Calculated properties

## BaMg<sub>2</sub>Zn in R3m
MACE-MPA-0 (machine-learned potential) results
B<sub>0</sub>: 24 GPa

## MnSn in P6/mmm
r²SCAN+rVV10 results
net spin moment: 1.25 Bohr magnetons per atom

## GaAl5N5As in Cm
PET-OMAD-S (machine-learned potential) results
elastic Debye temperature θ<sub>D</sub>: 674.2 K

## B<sub>5</sub>Al<sub>3</sub>P<sub>5</sub>As<sub>3</sub> in P3m1
r²SCAN results
E<sub>f</sub>: -0.21 eV atom⁻¹

## HfZrGeP in R3m
LAK results
volume: 19.9 Å^3/atom

## ordered CdGe<sub>0.5</sub>Si<sub>0.5</sub>P<sub>2</sub> in I-4
r²SCAN+SOC results
electron band mass: 0.26 m_e

## Ni2PbO4 in Fd-3m
mBEEF results
net spin moment: 0.57 Bohr magnetons per atom

## CaAuZn<sub>2</sub>Pb in I4mm
HSE12s results
electronic DOS in a window of about ±0.2 eV centered on the Fermi energy: 0.395 states/eV per atom

## CrSn<sub>2</sub> in I4/mmm
r²SCAN results
remark: without LO-TO splitting
highest-frequency Γ mode without LO–TO splitting: 223 cm-1

## SnCdSeTe in Pmn2<sub>1</sub>, cell parameters taken from SnGeSeTe
rVV10 results
lowest optical-branch frequency at the BZ center (negative for an imaginary mode): 20.76 cm-1

## Cu<sub>3</sub>Au<sub>3</sub>Ga<sub>2</sub> in Fmmm
HSE06 results
remark: doubtful: it relaxed to a cell whose proportions differ from the given one's by over 8%
electronic DOS in a window of about ±0.4 eV centered on the Fermi energy: 0.233 states/eV per atom
ω<sub>max</sub>(Γ) of the simulation cell: 190.6 cm-1
enthalpy of mixing ΔH<sub>mix</sub> from the Pm-3m end members Cu<sub>3</sub>Ga and Au<sub>3</sub>Ga: -37.44 meV atom⁻¹

## AlTe in Fm-3m
PBEsol+D3(BJ) results
electronic DOS in a window of about ±0.4 eV centered on the Fermi energy: 0.373 states/eV per atom